Computed values

Y2ZnSi [Amm2, #38] (with the lattice vectors of Y2ZnAl) was studied in HSE06, where its mean density of states in a window of roughly ±0.2 eV centred on E_F equals 0.847 states/eV per atom and its ⟨v_F⟩ equals 3.086 10⁵ m/s.
HfTiNi2Ge4 [P4mm, #99] was studied in r²SCAN (remark: doubtful: the cells may be in different spin or electronic states, so their differences needn't come from the stated change), where its mean density of states in a window of roughly ±0.2 eV centred on E_F equals 0.658 states/eV per atom.
Within LAK, Sc3S2 [R-3m, #166] (under uniaxial strain of +2.4% in the [0001] direction, other dimensions fixed) is found to have a mean density of states in a window of roughly ±0.2 eV centred on E_F of 0.784 states/eV per atom.
Within LDA (VWN), LaPtAuIn [R3m] is found to have a mean density of states in a window of roughly ±0.2 eV centred on E_F of 0.569 states/eV per atom and a ⟨v_F⟩ of 5.749 10⁵ m/s.
Fe5Ni [P4/mmm] (+3% uniaxial strain along [001], other dimensions held) was studied in LDA (remark: not the ground state), where its mean density of states in a window of roughly ±0.2 eV centred on E_F equals 0.902 states/eV per atom, its electron spin polarization in an energy window around E_F equals -30.64 % and its largest atomic spin magnetic moment equals 2.495 Bohr magnetons.
HfZrPtTe6 [P3m1, #156] was studied in r²SCAN+rVV10, where its mean density of states in a window of roughly ±0.2 eV centred on E_F equals 0.237 states/eV per atom.
Within rev-vdW-DF2, CaIrSn3 [I4mm] is found to have a mean density of states in a window of roughly ±0.2 eV centred on E_F of 0.367 states/eV per atom.
Within GGA-PBEsol, CuAu2Zn [I-4m2, #119] is found to have a mean density of states in a window of roughly ±0.2 eV centred on E_F of 0.297 states/eV per atom, a ⟨v_F⟩ of 11.10 10⁵ m/s, an arithmetic mean of the Voigt and Reuss shear moduli of 16.16 GPa, an E_VRH of 46.88 GPa, a c11 of 167.5 GPa and a c12 of 166.9 GPa.